DFT results

r²SCAN predicts that Hf₃MgN (space group #63) (remark: metallic, and in good metals electrons carry most of the heat) has a B/G of 1.57, a longitudinal wave speed cL of 4.60 km s⁻¹, a transverse acoustic velocity of 2.70 km s⁻¹, an average sound velocity of 3.00 km s⁻¹, a Debye temperature θD of 342 K and an amorphous limit of the lattice thermal conductivity of 0.82 W/m-K. r²SCAN predicts that MoTi₅Zn₄ (space group #123) (remark: metallic, and in good metals electrons carry most of the heat) has a B/G of 2.42, a longitudinal wave speed cL of 5.51 km s⁻¹, a transverse acoustic velocity of 2.85 km s⁻¹, an average sound velocity of 3.19 km s⁻¹, a Debye temperature θD of 380 K and an amorphous limit of the lattice thermal conductivity of 1.0 W/m-K. r2SCAN+U gives BaCo₂F₆ (space group #162) a B/G of 3.28, a longitudinal wave speed cL of 4.73 km s⁻¹, a transverse acoustic velocity of 2.20 km s⁻¹, an average sound velocity of 2.48 km s⁻¹, a Debye temperature θD of 295 K and an amorphous limit of the lattice thermal conductivity of 0.81 W/m-K. r²SCAN gives Pd₄PtY₅ (space group #123) (remark: metallic, and in good metals electrons carry most of the heat) a B/G of 2.90, a longitudinal wave speed cL of 4.23 km s⁻¹, a transverse acoustic velocity of 2.06 km s⁻¹, an average sound velocity of 2.31 km s⁻¹, a Debye temperature θD of 248 K and an amorphous limit of the lattice thermal conductivity of 0.60 W/m-K. r2SCAN+U gives B₄CaMo₃O₁₂ (space group #5) a B/G of 3.01, a longitudinal wave speed cL of 7.49 km s⁻¹, a transverse acoustic velocity of 3.59 km s⁻¹, an average sound velocity of 4.04 km s⁻¹, a Debye temperature θD of 542 K and an amorphous limit of the lattice thermal conductivity of 1.7 W/m-K. r²SCAN gives AlGaSr₄ (space group #123) (remark: metallic, and in good metals electrons carry most of the heat) a B/G of 1.39, a longitudinal wave speed cL of 3.54 km s⁻¹, a transverse acoustic velocity of 2.15 km s⁻¹, an average sound velocity of 2.37 km s⁻¹, a Debye temperature θD of 209 K and an amorphous limit of the lattice thermal conductivity of 0.38 W/m-K. r2SCAN+rVV10 predicts that C₈H₁₆Ba₂O₁₄ (space group #2) has a B/G of 2.62, a longitudinal wave speed cL of 4.45 km s⁻¹, a transverse acoustic velocity of 2.24 km s⁻¹, an average sound velocity of 2.51 km s⁻¹, a Debye temperature θD of 351 K and an amorphous limit of the lattice thermal conductivity of 1.1 W/m-K. r²SCAN predicts that NbRhIrZn (space group I-4m2) (remark: metallic, and in good metals electrons carry most of the heat) has a B/G of 2.64, a longitudinal wave speed cL of 5.35 km s⁻¹, a transverse acoustic velocity of 2.69 km s⁻¹, an average sound velocity of 3.01 km s⁻¹, a Debye temperature θD of 366 K and an amorphous limit of the lattice thermal conductivity of 0.99 W/m-K. r2SCAN+rVV10 gives cubic Br₃CsSn a B/G of 2.20, a longitudinal wave speed cL of 2.99 km s⁻¹, a transverse acoustic velocity of 1.59 km s⁻¹, an average sound velocity of 1.78 km s⁻¹, a Debye temperature θD of 157 K and an amorphous limit of the lattice thermal conductivity of 0.30 W/m-K. r²SCAN gives MnRh₉V₂ (space group #123) (remark: metallic, and in good metals electrons carry most of the heat) a B/G of 1.70, a longitudinal wave speed cL of 6.38 km s⁻¹, a transverse acoustic velocity of 3.66 km s⁻¹, an average sound velocity of 4.07 km s⁻¹, a Debye temperature θD of 508 K and an amorphous limit of the lattice thermal conductivity of 1.3 W/m-K. r²SCAN gives Bi₃Sc₁₀Sn₃ (space group #189) (remark: metallic, and in good metals electrons carry most of the heat) a B/G of 1.56, a longitudinal wave speed cL of 4.65 km s⁻¹, a transverse acoustic velocity of 2.73 km s⁻¹, an average sound velocity of 3.03 km s⁻¹, a Debye temperature θD of 313 K and an amorphous limit of the lattice thermal conductivity of 0.68 W/m-K. r²SCAN predicts that CaMgP (space group I4/mmm) has a B/G of 1.23, a longitudinal wave speed cL of 7.07 km s⁻¹, a transverse acoustic velocity of 4.41 km s⁻¹, an average sound velocity of 4.86 km s⁻¹, a Debye temperature θD of 523 K and an amorphous limit of the lattice thermal conductivity of 1.2 W/m-K.